{"compound": "HfVCN", "space_group": "R3m, rhombohedral", "system": "uniaxial strain ∥ [1-100]: -1.5%", "method": "r2SCAN", "DOS near EF (about ±0.2 eV) [states/eV per atom]": 0.430, "mean Fermi speed [10⁵ m/s]": 4.128, "total energy per atom referenced to zero strain [meV/atom]": 3.470, "σ_uniaxial (tensile > 0) [GPa]": -7.095}
{"compound": "TiHf2N", "space_group": "Cmmm, orthorhombic", "method": "r2SCAN", "DOS near EF (about ±0.2 eV) [states/eV per atom]": 0.582, "mean Fermi speed [10⁵ m/s]": 3.326}
{"compound": "SnTi8", "space_group": "I4/mmm, tetragonal", "method": "SOGGA", "DOS near EF (about ±0.2 eV) [states/eV per atom]": 1.277}
{"compound": "In2Pd2AgNi", "space_group": "P3m1, trigonal", "system": "under biaxial strain of +1% in the (11-20) plane", "method": "r2SCAN", "DOS near EF (about ±0.2 eV) [states/eV per atom]": 0.426, "total energy per atom referenced to zero strain [meV/atom]": 2.066, "direction-averaged in-plane stress σip (positive for tension) [GPa]": 1.946}
{"compound": "AlRu6Ni", "space_group": "P4/mmm, tetragonal", "method": "WC", "DOS near EF (about ±0.2 eV) [states/eV per atom]": 1.263}
{"compound": "AlAg2", "space_group": "Cmcm, orthorhombic", "method": "PBEsol", "DOS near EF (about ±0.2 eV) [states/eV per atom]": 0.272, "G_VRH [GPa]": 38.30, "Young's modulus E in the Hill approximation [GPa]": 103.5, "Hill-averaged Poisson ratio": 0.351, "longitudinal sound velocity vl (polycrystalline) [km/s]": 4.465, "S-wave velocity of the polycrystalline material [km/s]": 2.139}
{"compound": "Ir2CuAl4", "space_group": "R-3m", "method": "GAM", "DOS near EF (about ±0.2 eV) [states/eV per atom]": 0.284}
{"compound": "Sn3Fe2Mn", "space_group": "Cmmm, orthorhombic", "method": "r2SCAN", "DOS near EF (about ±0.2 eV) [states/eV per atom]": 0.600, "spin polarisation of the electronic states near the Fermi level [%]": -12.42, "highest spin moment of any atom [Bohr magnetons]": 3.293}
{"compound": "GaFeZr", "space_group": "P-62m, hexagonal", "method": "PBEsol", "DOS near EF (about ±0.2 eV) [states/eV per atom]": 0.924}
{"compound": "BaCu3O4", "space_group": "Cmmm", "system": "-2.25% uniaxial strain along [100]", "method": "PBEsol", "DOS near EF (about ±0.2 eV) [states/eV per atom]": 0.334, "spin polarisation of the electronic states near the Fermi level [%]": 3.15, "σ_uniaxial (tensile > 0) [GPa]": -4.560}
{"compound": "Cu2Ni5V", "space_group": "I4/mmm, tetragonal", "system": "under biaxial strain of -1.2% in the (001) plane", "method": "OFR2", "DOS near EF (about ±0.2 eV) [states/eV per atom]": 0.762}
{"compound": "C2Si3", "space_group": "Imma", "system": "at 4.5 GPa", "method": "r2SCAN", "remark": "doubtful", "DOS near EF (about ±0.2 eV) [states/eV per atom]": 0.163}
{"compound": "calcium subnitride (Ca2N)", "space_group": "R-3m, rhombohedral", "method": "optB88-vdW", "DOS near EF (about ±0.2 eV) [states/eV per atom]": 0.302, "mean Fermi speed [10⁵ m/s]": 4.583}
{"compound": "Sn3Pd4Hf", "space_group": "R-3m, rhombohedral", "method": "PBEsol+SOC", "DOS near EF (about ±0.2 eV) [states/eV per atom]": 0.445}
{"compound": "V2B", "space_group": "I4/mcm, tetragonal", "system": "under an applied pressure of 5 GPa", "method": "r2SCAN", "DOS near EF (about ±0.2 eV) [states/eV per atom]": 0.558}
{"compound": "Co2Ta", "space_group": "Fd-3m, cubic", "system": "under biaxial strain of +1.5% in the (001) plane", "method": "HSE06", "DOS near EF (about ±0.2 eV) [states/eV per atom]": 0.642, "spin polarisation of the electronic states near the Fermi level [%]": -8.32, "highest spin moment of any atom [Bohr magnetons]": 2.009}
{"compound": "WNiP", "space_group": "P-62m", "system": "-1.2% uniaxial strain along [0001]", "method": "rSCAN", "DOS near EF (about ±0.2 eV) [states/eV per atom]": 0.669}
{"compound": "SnHgS", "space_group": "Cmcm, orthorhombic", "system": "under an applied pressure of 1.5 GPa", "method": "MS-B86bl", "DOS near EF (about ±0.2 eV) [states/eV per atom]": 0.098}
{"compound": "WHf2Se3Te3", "space_group": "P3m1, trigonal", "method": "HSE03", "DOS near EF (about ±0.2 eV) [states/eV per atom]": 0.178}
{"compound": "Al5FeCu4", "space_group": "P4/mmm, tetragonal", "method": "HSE06", "DOS near EF (about ±0.2 eV) [states/eV per atom]": 0.114}
{"compound": "NpRh2Ge2", "space_group": "I4/mmm", "system": "+0.5% biaxial strain in the (110) plane", "method": "HSE06", "DOS near EF (about ±0.2 eV) [states/eV per atom]": 0.330, "spin polarisation of the electronic states near the Fermi level [%]": 6.74, "highest spin moment of any atom [Bohr magnetons]": 3.815}
{"compound": "FePdNi", "space_group": "C2/m", "method": "mBEEF", "DOS near EF (about ±0.2 eV) [states/eV per atom]": 0.567, "spin polarisation of the electronic states near the Fermi level [%]": -53.90, "highest spin moment of any atom [Bohr magnetons]": 3.170}
{"compound": "PtCo2La6", "space_group": "P-31m, trigonal", "method": "r2SCAN", "DOS near EF (about ±0.2 eV) [states/eV per atom]": 0.887, "G_VRH [GPa]": 6.94, "Young's modulus E in the Hill approximation [GPa]": 18.91, "C11 [GPa]": 47.57, "C12 [GPa]": 22.62, "C13 [GPa]": 11.41}
{"compound": "AlTa2V3", "space_group": "P4/mmm, tetragonal", "method": "HSE06", "DOS near EF (about ±0.2 eV) [states/eV per atom]": 0.719}